Calculated properties

According to hybrid DFT (HSE06), Ta3W2Mo3(100) surface in Immm (t_film = 8.0 Å) has an E_vac − EF of 4.1 eV. At the DFT-PBEsol level, Cu4Al(10-11) surface in P-3m1 (t_film = 9.0 Å) shows an E_vac − EF of 4.5 eV. According to DFT-PBEsol, the (11-20) surface of PdAl4Si in R-3m (6.3 Å film) has an E_vac − EF of 4.5 eV. At the HISS level, MgAgZn2(100) surface in I-4m2 (t_film = 6.1 Å) (remark: doubtful: the cell's symmetry or starting geometry may have kept it from a lower structure) shows an E_vac − EF of 4.0 eV. At the hybrid DFT (HSE06) level, Pd6Au2Ag(100) surface in C2/m (t_film = 8.4 Å) shows an E_vac − EF of 5.0 eV. At the DFT (r2SCAN) level, the (100) surface of Nb4W5 in I4/mmm (19.2 Å film) shows an E_vac − EF of 3.9 eV. According to r2SCAN+SOC, Sc2Cu2Sn(100) surface in Cmmm (t_film = 8.3 Å) has an E_vac − EF of 4.2 eV. At the DFT (r2SCAN) level, the (100) surface of Mg2LaZn2 in I4/mmm (6.5 Å film) shows an E_vac − EF of 3.3 eV. At the DFT (LDA) level, Mg2LaSnGe(100) surface in I4mm (t_film = 13.2 Å) shows an E_vac − EF of 3.9 eV. According to hybrid DFT (HSE06), the (100) surface of CaAuCuGe2 in I-4m2 (4.2 Å film) has an E_vac − EF of 3.7 eV. At the r2SCAN+D3(BJ) level, the (100) surface of Sr2IrO3 in Immm (7.3 Å film) shows an E_vac − EF of 2.4 eV. According to rev-vdW-DF2, Ta3W2Mo(11-20) surface in P3m1 (t_film = 9.1 Å) has an E_vac − EF of 5.0 eV. According to HSEsol, ScPdCuSn(110) surface in F-43m (t_film = 9.1 Å) has an E_vac − EF of 4.2 eV. According to hybrid DFT (HSE06), CaZnP(110) surface in C2/m (t_film = 14.9 Å) has an E_vac − EF of 3.7 eV. According to DFT (LDA), Au6GeBi2(10-10) surface in P-3m1 (t_film = 10.1 Å) has an E_vac − EF of 4.9 eV. According to DFT-PBEsol, Co2NiAl3(11-20) surface in P3m1 (t_film = 6.7 Å) has an E_vac − EF of 4.3 eV. According to DFT-PBEsol, As_Se (2-fold site) in a sheet of SbGaSe2Te (1-in-8 replacement) (remark: doubtful: the cells may differ in a second way, such as a distortion that only some of them made, so their differences needn't come from the stated change) has an E_vac − EF of 5.4 eV. According to DFT (r2SCAN), NbMoPd4(110) surface in Pmmm (t_film = 6.8 Å) has an E_vac − EF of 4.9 eV. At the HISS level, SrMg2Ag4(100) surface in I4/mmm (t_film = 7.2 Å) shows an E_vac − EF of 3.8 eV. At the DFT-PBEsol level, SrAgCu(11-20) surface in P-6m2 (t_film = 6.7 Å) (remark: doubtful) shows an E_vac − EF of 3.3 eV. At the DFT-PBEsol level, a thin film exposing the (10-10) face of FePt2 (ca. 15 Å thick) shows an E_vac − EF of 4.7 eV. According to DFT-PBEsol, Rh4Co(110) surface in I4/m (t_film = 4.2 Å) has an E_vac − EF of 4.7 eV. At the DFT (r2SCAN) level, Ti2IrRh(001) surface in Cmcm (t_film = 4.3 Å) shows an E_vac − EF of 4.3 eV. According to r2SCAN+rVV10, the (100) surface of YGe in Pnma (7.9 Å film) has an E_vac − EF of 2.6 eV.